First-principles data

Task: estimate the r2SCAN-D4//PBE0-D3(BJ) result for the gas-phase reaction CH3NCHC(CH2)OH → CH2NCHC(CH2)OH + H (remark: not checked against measurements).
Answer: enthalpy of reaction at 298 K 323.4 kJ/mol

Task: estimate the ωB97M-V//PBE0-D3(BJ) result for the gas-phase reaction TeH(NHMe) → TeH2 + HN=CH2 (remark: not checked against measurements).
Answer: enthalpy of reaction at 298 K 50.3 kJ/mol, ΔG_rxn at 298 K and 1 bar 7 kJ/mol, ΔG_rxn at 500 K and 1 bar -23 kJ/mol and ΔG_rxn at 700 K and 1 bar -52 kJ/mol

Q: What does ωB97M-V//ωB97X-D3(BJ) give for the gas-phase ligand exchange TiCpCl3 + Si2H6 → TiHCpCl2 + SiH3SiH2Cl (remark: not checked against measurements)?
A: The ΔH_rxn at 298 K is 55.6 kJ/mol, the ΔG of reaction at 100 °C and 1 bar is 53.2 kJ/mol, the ΔG of reaction at 200 °C and 1 bar is 52.7 kJ/mol, the ΔG of reaction at 300 °C and 1 bar is 52.4 kJ/mol and the ΔG of reaction at 400 °C and 1 bar is 52.0 kJ/mol.

Q: What does r2SCAN+rVV10//PBE0-D3(BJ) give for the gas-phase reaction ZrCl3 → ZrCl2 + Cl (remark: not checked against measurements; a ground state's spin is unsure)?
A: The enthalpy of reaction at 298 K is 514.4 kJ/mol.

Task: estimate the CCSD(T)//ωB97X-D3(BJ) result for the abstraction TiF4(g) + CH3(g) → TiF3(g) + CH3F(g) (remark: the same calculation in ωB97M-V missed its lab check on transition metals' reaction enthalpies).
Answer: ΔH_rxn at 298 K 89.1 kJ/mol

Task: estimate the CCSD(T)//PBE0-D3(BJ) result for the gas-phase reaction TeH(OtBu) → Te + tBuOH (remark: not checked against measurements; spin-orbit coupling is treated only roughly).
Answer: enthalpy of reaction at 298 K 40.9 kJ/mol

Task: estimate the r2SCAN-D4//ωB97X-D3(BJ) result for the abstraction WCl6(g) + SiCl3(g) → WCl5(g) + SiCl4(g) (remark: the same calculation in ωB97M-V missed its lab check on transition metals' reaction enthalpies; strong spin-orbit coupling is left out).
Answer: ΔH_rxn at 298 K -196.5 kJ/mol

Task: estimate the PBE0-D3(BJ)//ωB97X-D3(BJ) result for TiF4 + Al(CH3)3 → Ti(CH3)F3 + Al(CH3)2F (gas-phase ligand exchange) (remark: not checked against measurements).
Answer: ΔH_rxn at 298 K -10.6 kJ/mol